DFT results

amorphous 2:1:3 indium-gallium-zinc oxide, In atom (bonded to 5 O at 2.02 to 2.24 Å), defect-free, quenched sample 7
functional: LAK on r²SCAN geometries
remark: such values missed their lab check, which had only other elements; a learned potential made the glass; the sign means little, as η is near 1
quadrupole coupling constant C_Q of ¹¹⁵In: -235 MHz

post-reaction complex of the gas-phase protolysis RhCl3 + HBr → RhBrCl2 + HCl, singlet
functional: ωB97X-D3(BJ)
Rh–Cl distance (bond broken in the reaction): 2.49 Å
Mayer bond order of the Rh–Cl bond broken in the reaction: 0.43
H–Br distance (bond broken in the reaction): 3.77 Å
Mayer bond order of the H–Br bond broken in the reaction: 0.00
r_Rh–Br (bond formed during the reaction): 2.32 Å
Mayer bond order of the Rh–Br bond formed in the reaction: 1.09

zircon-type ZrSiO4, La_Zr-La_Zr, charge +2, spin 2, about C2 symmetry, nucleus: O with 1 Si at 1.65 Å and 1 Zr at 2.12 Å, with the most spin, mean of 2 alike
functional: HSE06
remark: the defect's images may have set the spin's place
¹⁷O Fermi contact term: -12.5 MHz
¹⁷O anisotropic hfi parameter (A∥ − a)/2: -24.1 MHz
oxygen-17 quadrupole coupling constant (QCC): -9.91 MHz
asymmetry parameter η: 0.75
local spin population from Voronoi analysis: 0.591 electrons
s-orbital spin population in the atom's PAW sphere: 0.011 electrons

dissociation of adsorbed SiH3CH3 into adsorbed SiH2CH3 and H on W-covered, Si-terminated tetragonal WSi2(112) (18.5 W nm⁻²), 1.24 nm² cell
functional: harmonic transition-state theory on r²SCAN+rVV10//rev-vdW-DF2
remark: the same calculation in rev-vdW-DF2 missed its lab check on clean surfaces' barriers; an adsorbed state may be short-lived; the barrier may be far too high, as the path may not begin at the reactant's lowest pose; the layer is metastable; the barrier may be far too high, as the top wasn't joined to the reactant; no saddle, as the path falls straight to the products
log10 of the reverse rate coefficient in s⁻¹ per surface site at 300 °C, for unit coverages of the reacting species: -4.3

isolated Co adatom at a close-packed step edge of Ta(110)
functional: transition-state theory on RPBE with PBEsol's prefactor
remark: the same calculation in r2SCAN+rVV10 missed its lab check on barriers; functionals disagree on its spin; the prefactor is assumed, and may be tenfold off
exchange rate per path for step descent at 25 °C: 2.0 s⁻¹
exchange rate per path for step descent at 100 °C: 520 s⁻¹
exchange rate per path for step descent at 250 °C: 300000 s⁻¹
exchange rate per path for step descent at 400 °C: 1e+07 s⁻¹

bixbyite In2O3 (Ia-3), Mo on In's site next to a vacancy of In, on the In site with 6 O neighbours at a mean 2.19 Å and the In site with 6 O neighbours at a mean 2.19 Å, net spin 0 μB at charge +2 and 1 μB at charge +1, in a metastable form at charge +1
functional: HSE06
remark: one charge is never the lowest (negative U); such energies were too low in their lab check
vertical photoionisation energy for electron release from charge state +1: 1.59 eV

precursor complex in the gas-phase ligand metathesis of IrCl3 with SiH3N(CH3)2 yielding Ir(N(CH3)2)Cl2 and SiH3Cl, triplet
functional: ωB97X-D3(BJ)
total spin population on the atoms of the first reactant: 1.70

Sn replacing Ga near the interface of an amorphous Al2O3 layer on amorphous InGaZnO4, 0.4 Å into the amorphous InGaZnO4 from interface 2, at a site bonded to 5 O, Fermi level at the VBM of amorphous InGaZnO4, against grey Sn and α-Ga
functional: HISS
remark: one site in one model; a hybrid's energy for a metal is a doubtful reference; not checked against measurements
defect formation energy in charge state +1: -2.24 eV

gas-phase silylation Ni(tmeda)Cl2 + SiH2Cl2 → Ni(SiHCl2)(tmeda)Cl + HCl, tmeda: tetramethylethylenediamine
functional: r²SCAN-D4//ωB97X-D3(BJ) (ωB97X-V for some structures)
remark: not checked against measurements
TS enthalpy relative to isolated reactants (triplet surface, T = 298 K): 101.7 kJ mol⁻¹

the reaction Ni(dmap)2* → Ni(CH3N(CH3)CH2C(CH3)O)(dmap)* + H* on Al/Ni-terminated NiAl(110) precovered with 4.9 Al(CH3) per nm², 1.64 nm² cell, dmap: 1-dimethylamino-2-propoxide
functional: rev-vdW-DF2
remark: this method missed its lab check on clean surfaces' barriers; the barrier may be too high, as the path starts above the reactants' lowest state; the clean surface's cell may differ in width
transition-state destabilisation relative to the clean surface, both energies referenced to the gas (positive = less stable): 0.78 eV

Ge(100)(2×1)-Br, one Br atop each dimer atom, etch step (*Ge)2(*GeBr)GeBr + Br(g) → Ge-Br-Ge, with the radical bridging the two atoms whose bond has parted (Br• breaking the Ge-Ge dimer bond), 1.28 nm² cell
functional: r²SCAN+rVV10
remark: the saddle may be that of another motion
zero-point energy correction to the activation barrier, measured from the initial state of the path: 0.00 eV

baddeleyite-type HfO2, Sr_Hf-Ta_Hf, charge -2, spin 1/2, about C1 symmetry, nucleus: Hf with 7 O at 2.05 to 2.23 Å, 3.4 Å from the atom with the most spin
functional: HSE06
remark: hardly checked against measurements for such a metal; the isotropic part lacks core polarization
¹⁷⁷Hf isotropic hyperfine parameter a_iso: 18.9 MHz
dipolar ¹⁷⁷Hf hyperfine coupling constant T (A∥ = a_iso + 2T): -0.33 MHz

reaction Ru(C6H6)(chd)* → Ru(cyclo[CCHCHCHCHCH])(chd)* + H* on Ru(10-15) precovered with 11.8 H per nm², 1.69 nm² cell, chd: 1,3-cyclohexadiene
functional: rev-vdW-DF2
remark: this method missed its lab check on clean surfaces' barriers
transition-state energy relative to the gas-phase reactant: -1.89 eV
transition-state destabilisation relative to the clean surface, both energies referenced to the gas (positive = less stable): 1.95 eV

InGaAs2, recoiling In atom, CuAu-ordered zinc blende structure, bonded to 4 As, 144-atom cell at 0 K, kicked along [-0.52 -0.3 1], 24° from pointing at a bonded neighbour, on a line that passes 1.1 Å from the As atom 2.4 Å ahead, one trajectory after a recoil of 17.2 eV
functional: r²SCAN molecular dynamics
PKA displacement at t = 835.49 fs: 0.90 Å

the reaction MoOCl4* → MoCl4* + O* on Si-terminated tetragonal MoSi2(112) precovered with 6.5 CH3 per nm², 1.24 nm² cell
functional: rev-vdW-DF2
remark: this method missed its lab check on clean surfaces' barriers; the surface itself rearranges; the layer rearranges into a higher form than its reference, and a lower one may exist; an adsorbed state may be short-lived; the layer has a lower arrangement that the search missed; the saddle has no imaginary mode on a rigid slab; may include a further rebuilding of the surface
reaction barrier measured from the adsorbed reactant: 1.56 eV

ZnGaInO4 (P2/m), Li_Zn-F_i, with its cations ordered, net spin 3 μB at charge +1 and 2 μB at charge 0, in a metastable form at charge 0
functional: HISS + one-dimensional multiphonon theory with HSE06 coupling
remark: the same atoms are lower as another defect; from an extrapolated curve; such values missed their lab check badly, and real capture can be far faster
direct NMP hole capture cross section, 300 K, charge state 0: 2.6e-15 cm²